Calculated properties

DFT (r2SCAN) gives amorphous W52Ni37Al11 (remark: a learned potential made the glass; some cells are partly ordered; not converged) a Seebeck coefficient at 300 K of 1.8 μV/K.
r2SCAN with HSE06's shift gives amorphous hafnium yttrium zirconium oxide (Y/(Hf+Y+Zr) = 0.38, Zr/(Hf+Y+Zr) = 0.2) (remark: a learned potential made the glass) a theoretical Tauc-plot optical bandgap of 5.410 eV and a n (λ = 633 nm) of 2.085.
r2SCAN+rVV10 gives amorphous B69N31 at 2.935 g/cm³ (remark: a learned potential made the glass) a Cahill-Pohl lower limit to the thermal conductivity at 300 K of 1.9 W/m-K, a Cahill-Pohl minimum thermal conductivity at high temperature of 4.9 W/m-K, a compressional wave velocity of 14.0 km s⁻¹ and a shear wave velocity of 8.68 km s⁻¹.
r2SCAN+rVV10 gives a-Se-Te-Ge (38 at.% Te and 7 at.% Ge, balance Se) (remark: a learned potential made the glass; this method failed its lab check; its conductivities tend to be low) an Allen–Feldman κ at 600 K of 0.133 W/m-K.
r2SCAN+rVV10 gives a-Se-Ge-Te-In (29 at.% Ge, 17 at.% Te and 14 at.% In, balance Se) (remark: a learned potential made the glass) a harmonic heat capacity at 100 K of 0.204 kJ/(kg K), a harmonic heat capacity at 150 K of 0.237 kJ/(kg K), a harmonic heat capacity at 200 K of 0.253 kJ/(kg K), a harmonic heat capacity at 250 K of 0.260 kJ/(kg K), a harmonic heat capacity at 300 K of 0.265 kJ/(kg K) and a harmonic heat capacity at 400 K of 0.270 kJ/(kg K).
r2SCAN+rVV10 predicts that amorphous silicon boron aluminum oxide (B/(Si+B+Al) = 0.31, Al/(Si+B+Al) = 0.18) (remark: a learned potential made the glass) has an average Born dynamical charge of aluminum of 2.68 e, an average Born dynamical charge of boron of 2.18 e, an average Born dynamical charge of oxygen of -1.58 e and an average Born dynamical charge of silicon of 3.18 e.
r2SCAN+rVV10 gives a-SiCaBON (30.9 at.% Si, 8.3 at.% Ca, 4.3 at.% B, 16.4 at.% O and 40.1 at.% N) (remark: a learned potential made the glass) an average Born dynamical charge of boron of 1.89 e, an average Born dynamical charge of calcium of 2.42 e, an average Born dynamical charge of nitrogen of -2.30 e, an average Born dynamical charge of oxygen of -1.99 e and an average Born dynamical charge of silicon of 3.12 e.
r2SCAN+rVV10 predicts that amorphous hafnium magnesium strontium oxynitride (Mg/(Hf+Mg+Sr) = 0.38, Sr/(Hf+Mg+Sr) = 0.08, N/(N+O) = 0.06) (remark: a learned potential made the glass; this method failed its lab check; its conductivities tend to be low) has a thermal conductivity (Allen-Feldman, 300 K) of 0.817 W/m-K and a thermal diffusivity at 300 K of 0.325 mm²/s.
DFT (r2SCAN) gives Fe-Si-Ta metallic glass (16 at.% Si and 10 at.% Ta, balance Fe) (remark: a learned potential made the glass; this method failed its lab check) a lattice thermal conductivity at 300 K of 0.76 W/m-K.
r2SCAN+rVV10 predicts that a-Si-Ge-O (cation ratio Si:Ge = 55:45) (remark: a learned potential made the glass; the cells have voids) has an average Born dynamical charge of germanium of 3.19 e, an average Born dynamical charge of oxygen of -1.63 e and an average Born dynamical charge of silicon of 3.28 e.
r2SCAN+rVV10 gives amorphous Si6Se94 (remark: a learned potential made the glass; this method failed its lab check; its conductivities tend to be low) an Allen–Feldman κ at 600 K of 0.135 W/m-K.
r2SCAN+rVV10 gives a-AlHfON (26.5 at.% Al, 11.9 at.% Hf, 57.9 at.% O and 3.7 at.% N) (remark: a learned potential made the glass) a dens. of 5.574 g/cm3, a modulus of elasticity in tension of 162.070 GPa, an average cation coordination number of 5.017, a mean nearest-neighbour bond distance of 1.922 Å and a ΔEf of -3.259 eV per atom.
r2SCAN+rVV10 predicts that amorphous hafnium tantalum silicon oxide (Hf0.79Ta0.12Si0.09O2.06) (remark: a learned potential made the glass) has a dens. of 8.824 g/cm3, a modulus of elasticity in tension of 146.476 GPa, an average cation coordination number of 6.263, a mean nearest-neighbour bond distance of 2.069 Å and a ΔEf of -3.563 eV per atom.
r2SCAN with HSE06's shift predicts that a-Te-Ge-As (24 at.% Ge and 20 at.% As, balance Te) (remark: a learned potential made the glass) has a n (λ = 1550 nm) of 4.102.
r2SCAN+rVV10 gives a-Te-As-Se (26 at.% As and 24 at.% Se, balance Te) (remark: a learned potential made the glass) a harmonic heat capacity at 500 K of 0.241 kJ/(kg K) and a harmonic heat capacity at 600 K of 0.242 kJ/(kg K).
r2SCAN+rVV10 gives a-In3SbTe2 (remark: a learned potential made the glass) a harmonic heat capacity at 100 K of 0.178 kJ/(kg K), a harmonic heat capacity at 150 K of 0.193 kJ/(kg K), a harmonic heat capacity at 200 K of 0.199 kJ/(kg K), a harmonic heat capacity at 250 K of 0.202 kJ/(kg K), a harmonic heat capacity at 300 K of 0.204 kJ/(kg K) and a harmonic heat capacity at 400 K of 0.205 kJ/(kg K).
DFT (r2SCAN) predicts that a-Te-Ge-Si-Sb (17 at.% Ge, 14 at.% Si and 5 at.% Sb, balance Te) (remark: a learned potential made the glass) has a static k value of 18.997.
hybrid DFT (HSE06) gives interstitial B in amorphous ZrO2 (mean over sites) (remark: this method missed its lab check; a learned potential made the glass) an ε_vert(+1→+2) − E_VBM of 2.03 eV and an EC − Et, vertical transition +1 → +2 of 3.14 eV.
r2SCAN+rVV10 predicts that amorphous Al76Hf12Si12 oxide (remark: a learned potential made the glass; this method failed its lab check; its conductivities tend to be low) has an Allen–Feldman κ at 100 K of 0.454 W/m-K, an Allen–Feldman κ at 150 K of 0.721 W/m-K, an Allen–Feldman κ at 200 K of 0.933 W/m-K, an Allen–Feldman κ at 250 K of 1.09 W/m-K, an Allen–Feldman κ at 400 K of 1.36 W/m-K and an Allen–Feldman κ at 500 K of 1.45 W/m-K.
r2SCAN+rVV10 gives amorphous aluminum zirconium oxide (Zr/(Al+Zr) = 0.27) (remark: a learned potential made the glass) an average Born dynamical charge of aluminum of 2.90 e, an average Born dynamical charge of oxygen of -2.07 e and an average Born dynamical charge of zirconium of 4.74 e.
DFT (r2SCAN) gives the Cr_Ti defect in a-TiO2 (mean over sites) (remark: the same calculation in HSE06 failed its lab check; a learned potential made the glass) a trap level Et − Ev (+2/+1) of 0.95 eV, a trap level Et − Ev (+1/0) of 1.31 eV, an acceptor ionization energy (0/-1) of 1.64 eV, a trap level Et − Ev (-1/-2) of 2.91 eV, a trap level Et − Ev (+2/0) of 1.13 eV and a trap level Et − Ev (+1/-1) of 1.48 eV.
DFT (r2SCAN) predicts that a-Se-Si-Ge (38 at.% Si and 23 at.% Ge, balance Se) (remark: a learned potential made the glass) has a static k value of 12.056.
r2SCAN+rVV10 predicts that amorphous hafnium magnesium aluminum oxide (Mg/(Hf+Mg+Al) = 0.18, Al/(Hf+Mg+Al) = 0.17) (remark: a learned potential made the glass; this method failed its lab check; its conductivities tend to be low) has a thermal conductivity (Allen-Feldman, 300 K) of 0.836 W/m-K and a thermal diffusivity at 300 K of 0.324 mm²/s.
DFT (r2SCAN) predicts that Co-Fe-Si-Nb metallic glass (21 at.% Fe, 17 at.% Si and 12 at.% Nb, balance Co) (remark: a learned potential made the glass; this method failed its lab check) has a lattice thermal conductivity at 300 K of 0.83 W/m-K.
r2SCAN+rVV10 gives a-SiB (2.318 g/cc) (remark: a learned potential made the glass; this method failed its lab check; its conductivities tend to be low) an Allen–Feldman κ at 100 K of 0.398 W/m-K, an Allen–Feldman κ at 150 K of 0.557 W/m-K, an Allen–Feldman κ at 200 K of 0.655 W/m-K, an Allen–Feldman κ at 250 K of 0.716 W/m-K, an Allen–Feldman κ at 400 K of 0.801 W/m-K and an Allen–Feldman κ at 500 K of 0.825 W/m-K.
hybrid DFT (HSE06) predicts that F on O's site in amorphous La2Si2O7 (mean over sites) (remark: this method missed its lab check; a learned potential made the glass; only 1 of 6 sites gave a value) has an ε_vert(0→+1) − E_VBM of 4.20 eV and an EC − Et, vertical transition 0 → +1 of 1.69 eV.
r2SCAN+rVV10 gives a-Ge3Te4Se3 (remark: a learned potential made the glass; this method failed its lab check; its conductivities tend to be low) an Allen–Feldman κ at 600 K of 0.129 W/m-K.
hybrid DFT (HSE06) predicts that the Co_i defect in a-Al2O3 (remark: this method missed its lab check; a learned potential made the glass; only 2 of 6 sites gave a value) has a standard deviation over sites of the vertical charge transition level above the VBM, charge +2 to +3 of 0.07 eV.
r2SCAN+rVV10 predicts that amorphous tantalum hafnium titanium zirconium oxide (Hf/(Ta+Hf+Ti+Zr) = 0.31, Ti/(Ta+Hf+Ti+Zr) = 0.21, Zr/(Ta+Hf+Ti+Zr) = 0.09) (remark: a learned potential made the glass) has a dens. of 7.295 g/cm3, a modulus of elasticity in tension of 112.800 GPa, an average cation coordination number of 5.909, a mean nearest-neighbour bond distance of 2.021 Å and a ΔEf of -3.337 eV per atom.
r2SCAN+rVV10 gives a-YHfLaON (16.4 at.% Y, 16 at.% Hf, 9.7 at.% La, 31.9 at.% O and 26.1 at.% N) (remark: a learned potential made the glass) an average Born dynamical charge of hafnium of 4.28 e, an average Born dynamical charge of lanthanum of 4.11 e, an average Born dynamical charge of nitrogen of -3.21 e, an average Born dynamical charge of oxygen of -2.67 e and an average Born dynamical charge of yttrium of 3.69 e.
hybrid DFT (HSE06) gives amorphous silicon yttrium scandium oxide (Y/(Si+Y+Sc) = 0.26, Sc/(Si+Y+Sc) = 0.24) (remark: a learned potential made the glass) a theoretical band gap including tail states of 5.789 eV.
DFT (r2SCAN) gives amorphous Mo51Si49 (remark: a learned potential made the glass) a harmonic heat capacity at 100 K of 0.179 kJ/(kg K), a harmonic heat capacity at 150 K of 0.257 kJ/(kg K), a harmonic heat capacity at 200 K of 0.303 kJ/(kg K), a harmonic heat capacity at 250 K of 0.331 kJ/(kg K), a harmonic heat capacity at 300 K of 0.349 kJ/(kg K) and a harmonic heat capacity at 400 K of 0.369 kJ/(kg K).